Simulation summary

Crystal	Symmetry	System	Functional	Remark	Result
Mo2RuTi2	I4/mmm	uniaxial strain ε = +2.4% along [100]	MACE-MPA-0 (machine-learned potential)	-	strain energy 9.402 meV/atom; applied uniaxial stress (σ > 0 for tension) 8.059 GPa
Ag2SeSrTe	P3m1	biaxially strained by +3% in the (10-10) plane	DFT-LDA	-	strain energy 11.14 meV/atom; average in-plane normal stress (+ tensile, − compressive) 2.367 GPa
MgO6Sn5	P4mm	biaxially strained by +1% in the (001) plane	MACE-MPA-0+D3(BJ) (machine-learned potential)	-	strain energy 1.544 meV/atom; average in-plane normal stress (+ tensile, − compressive) 1.339 GPa
Pd5Pt2	C2/m	+2% biaxial strain in (001), no Poisson relaxation	SevenNet-l3i5 (machine-learned potential)	-	strain energy 15.41 meV/atom; average in-plane normal stress (+ tensile, − compressive) 7.522 GPa
keatite (silica)	-	under +3.6% shear between [001] and [110]	GGA-PBEsol	-	strain energy 1.529 meV/atom; shear component of the stress tensor 0.996 GPa
Sr3Ca3HfO8	C2/m	+1% uniaxial strain along [001]	CHGNet 0.3.0 (machine-learned potential)	-	strain energy 0.514 meV/atom; applied uniaxial stress (σ > 0 for tension) 1.016 GPa
SnTi3	Cmcm	biaxially strained by -4.5% in the (001) plane	PET-MAD-S 1.6 (machine-learned potential)	-	strain energy 55.95 meV/atom; average in-plane normal stress (+ tensile, − compressive) -11.91 GPa
Ag4Mg5Tl	P4/mmm	biaxially strained by +3% in the (001) plane	r2SCAN meta-GGA	doubtful	strain energy 8.491 meV/atom
tausonite (STO)	-	biaxially strained by +1.2% in the (111) plane	optB88-vdW	-	strain energy 3.974 meV/atom; average in-plane normal stress (+ tensile, − compressive) 4.292 GPa
AlFe4Si2V	R3m	uniaxial strain ε = -2.4% along [0001]	CHGNet 0.3.0 (machine-learned potential)	-	strain energy 4.167 meV/atom; applied uniaxial stress (σ > 0 for tension) -5.235 GPa
N6Zn	C2	-3% biaxial strain in (001), no Poisson relaxation	PET-MAD-S 1.6+D3(BJ) (machine-learned potential)	-	strain energy 4.554 meV/atom; average in-plane normal stress (+ tensile, − compressive) -1.889 GPa
ordered Sn0.5Si0.125Ge0.375	R3m	uniaxial strain ε = -0.75% along [0001]	GFN1-xTB (tight binding)	-	strain energy 0.473 meV/atom; applied uniaxial stress (σ > 0 for tension) -0.548 GPa
FeGa5Ta	P4/mmm	biaxially strained by -1.5% in the (001) plane	GGA-PBEsol	-	strain energy 4.054 meV/atom; average in-plane normal stress (+ tensile, − compressive) -2.952 GPa
Si4Zr5	R-3m	+2.25% biaxial strain in (0001), no Poisson relaxation	GGA-PBEsol	doubtful	strain energy 14.85 meV/atom
wurtzite zinc oxide	-	under +2.25% shear between [11-20] and [1-100]	Tersoff (force field)	-	strain energy 0.872 meV/atom; shear component of the stress tensor 0.991 GPa
cubic copper(I) nitride	-	under +1.8% shear between [001] and [110]	SevenNet-0 (machine-learned potential)	-	strain energy 0.257 meV/atom; shear component of the stress tensor 0.331 GPa
C7H8N4Te	P21	biaxially strained by -2% in the (010) plane	MACE-MPA-0+D3(BJ) (machine-learned potential)	-	strain energy 0.781 meV/atom; average in-plane normal stress (+ tensile, − compressive) -0.537 GPa
Co2NiPt	Amm2	-4.5% biaxial strain in (100), no Poisson relaxation	SevenNet-l3i5 (machine-learned potential)	-	strain energy 90.94 meV/atom; average in-plane normal stress (+ tensile, − compressive) -30.45 GPa
BCo2Fe	Pnma	biaxially strained by +1.2% in the (010) plane	PET-OMat-S (machine-learned potential)	-	strain energy 2.489 meV/atom; average in-plane normal stress (+ tensile, − compressive) 3.515 GPa
AlAuSc	P-62c	+1.6% biaxial strain in (10-10), no Poisson relaxation	r2SCAN meta-GGA	doubtful: the k-mesh, or the interpolation on it, may be too coarse	strain energy 7.354 meV/atom
ordered In0.25Ga0.75Sb0.75As0.25	R3m	uniaxial strain ε = -3% along [11-20]	vdW-DF2	-	strain energy 5.365 meV/atom; applied uniaxial stress (σ > 0 for tension) -1.757 GPa
hexagonal diamond silicon	P63/mmc	under +2.25% shear between [11-20] and [0001]	Stillinger-Weber (force field)	-	strain energy 1.386 meV/atom; shear component of the stress tensor 0.985 GPa
Co4NNi4	I4/mmm	uniaxial strain ε = +2.4% along [001]	HSE06 hybrid DFT	doubtful	strain energy 3.901 meV/atom; applied uniaxial stress (σ > 0 for tension) 4.852 GPa
NiRhTi4	P4/mmm	biaxially strained by -3% in the (001) plane	PET-OMAD-S (machine-learned potential)	-	strain energy 14.39 meV/atom; average in-plane normal stress (+ tensile, − compressive) -4.794 GPa
AgAlInLiS4	I-4	under +0.75% shear between [001] and [100]	PET-OMat-S+D3(BJ) (machine-learned potential)	-	strain energy 0.092 meV/atom; shear component of the stress tensor 0.192 GPa
AuKPSe3	C2/m	uniaxial strain ε = -1.2% along [100]	GGA-PBEsol	-	strain energy 0.321 meV/atom; applied uniaxial stress (σ > 0 for tension) -0.293 GPa
Nb5Te2	I4/mmm	biaxially strained by +2% in the (001) plane	r2SCAN+D3(BJ)	doubtful	strain energy 12.18 meV/atom
Ag7Al	Fmmm	under +1.5% shear between [010] and [100]	SevenNet-0 (machine-learned potential)	-	strain energy 0.247 meV/atom; shear component of the stress tensor 0.299 GPa
CoIrTi8	P21/m	under +2.25% shear between [001] and [100]	PET-MAD-S 1.6 (machine-learned potential)	-	strain energy 1.379 meV/atom; shear component of the stress tensor 1.235 GPa
Hf2Nb2WC5	R3m	+1.6% biaxial strain in the (0001) plane	MACE-MPA-0 (machine-learned potential)	-	strain energy 10.08 meV/atom; average in-plane normal stress (+ tensile, − compressive) 8.553 GPa
Cu7O12Sc	Im-3	+3% biaxial strain in (110), no Poisson relaxation	SevenNet-l3i5 (machine-learned potential)	-	strain energy 19.61 meV/atom; average in-plane normal stress (+ tensile, − compressive) 10.06 GPa
Hf3PtS2Se6	P2/m	uniaxial strain ε = +0.5% along [010]	PET-OMat-S+D3(BJ) (machine-learned potential)	-	strain energy 0.210 meV/atom; applied uniaxial stress (σ > 0 for tension) 0.604 GPa